HfFe6Al6 (Immm) by r2SCAN -> Hf-projected spin moment magnitude from a calculation with spin-orbit coupling 0.18 Bohr magnetons, Fe-projected spin moment magnitude from a calculation with spin-orbit coupling 2.19 Bohr magnetons, total spin magnetization with SOC 11.94 μB per formula unit
PuWN₃ (plutonium tungsten nitride) (R3c) by r2SCAN -> Pu-projected spin moment magnitude from a calculation with spin-orbit coupling 4.11 Bohr magnetons, total spin magnetization with SOC 4.80 μB per formula unit
Tl₃Ca₂USe₆ (thallium calcium uranium selenide) (C2/m) by r2SCAN+rVV10 -> U-projected spin moment magnitude from a calculation with spin-orbit coupling 1.24 Bohr magnetons
Tl3ScPu2S6 (C2/m) by r2SCAN+rVV10 -> Pu-projected spin moment magnitude from a calculation with spin-orbit coupling 4.51 Bohr magnetons
PuClF (P-6m2) by r2SCAN -> Pu-projected spin moment magnitude from a calculation with spin-orbit coupling 4.77 Bohr magnetons
Hg2Co2SF6 (Fd-3m) by r2SCAN+U -> Co-projected spin moment magnitude from a calculation with spin-orbit coupling 2.66 Bohr magnetons
CsLiPuCl₅ (cesium lithium plutonium chloride) (C2/c) by r2SCAN+U -> Pu-projected spin moment magnitude from a calculation with spin-orbit coupling 4.57 Bohr magnetons, total spin magnetization with SOC 4.86 μB per formula unit
NaAc₂WO₆ (sodium actinium tungsten oxide) (R3̄) by r2SCAN+U -> W-projected spin moment magnitude from a calculation with spin-orbit coupling 0.41 Bohr magnetons, total spin magnetization with SOC 0.95 μB per formula unit
CsSr2PuO5 (Immm) by r2SCAN -> Pu-projected spin moment magnitude from a calculation with spin-orbit coupling 2.61 Bohr magnetons
K3Y2NpTe6 (C2/m) by r2SCAN+rVV10 -> Np-projected spin moment magnitude from a calculation with spin-orbit coupling 3.70 Bohr magnetons, total spin magnetization with SOC 3.88 μB per formula unit
K₂Pt₃PuO₁₂ (potassium platinum plutonium oxide) (R3̄m) by r2SCAN -> Pt-projected spin moment magnitude from a calculation with spin-orbit coupling 0.24 Bohr magnetons, Pu-projected spin moment magnitude from a calculation with spin-orbit coupling 1.10 Bohr magnetons, total spin magnetization with SOC 3.60 μB per formula unit
Ni-Pt-Cu compound Ni₂Pt₂Cu₃ (C2/m) by r2SCAN -> Ni-projected spin moment magnitude from a calculation with spin-orbit coupling 0.76 Bohr magnetons, Pt-projected spin moment magnitude from a calculation with spin-orbit coupling 0.16 Bohr magnetons
Cr-Co-Ir compound Cr₂CoIr (Pmm2) by r2SCAN -> Co-projected spin moment magnitude from a calculation with spin-orbit coupling 1.31 Bohr magnetons
Na2TlCrBr6 (R3) by r2SCAN+U+rVV10 -> Cr-projected spin moment magnitude from a calculation with spin-orbit coupling 2.94 Bohr magnetons, total spin magnetization with SOC 3.00 μB per formula unit
Ra₂Mn₃Sb₂O₂ (I4/mmm) by r2SCAN -> Mn-projected spin moment magnitude from a calculation with spin-orbit coupling 4.14 Bohr magnetons
CsPuI₆ (cesium plutonium iodide) (P1̄) by r2SCAN+U -> Pu-projected spin moment magnitude from a calculation with spin-orbit coupling 4.20 Bohr magnetons
Y₂In₃PuTe₆ (yttrium indium plutonium telluride) (C2/m) by r2SCAN+rVV10 -> Pu-projected spin moment magnitude from a calculation with spin-orbit coupling 4.83 Bohr magnetons
NaTl₃Tc₂O₈ (sodium thallium technetium oxide) (C2/m) by r2SCAN -> Tc-projected spin moment magnitude from a calculation with spin-orbit coupling 0.40 Bohr magnetons, total spin magnetization with SOC 1.99 μB per formula unit
BeAm₂Si₂O₇ (P4̄2₁m) by r2SCAN -> Am-projected spin moment magnitude from a calculation with spin-orbit coupling 6.02 Bohr magnetons, total spin magnetization with SOC 13.73 μB per formula unit
Mn-Rh-Ir compound MnRh₂Ir (P4/mmm) by r2SCAN -> Mn-projected spin moment magnitude from a calculation with spin-orbit coupling 3.60 Bohr magnetons
Ca₂ZrWO₆ (calcium zirconium tungsten oxide) (P2₁/c) by r2SCAN+U -> W-projected spin moment magnitude from a calculation with spin-orbit coupling 0.89 Bohr magnetons
UPdSi (uranium palladium silicide) (Pnma) by r2SCAN -> U-projected spin moment magnitude from a calculation with spin-orbit coupling 2.13 Bohr magnetons
Tl₃YU₂Te₆ (thallium yttrium uranium telluride) (C2/m) by r2SCAN+rVV10 -> U-projected spin moment magnitude from a calculation with spin-orbit coupling 2.61 Bohr magnetons
Ba6RhSb2 (P-62m) by r2SCAN+rVV10 -> Rh-projected spin moment magnitude from a calculation with spin-orbit coupling 0.15 Bohr magnetons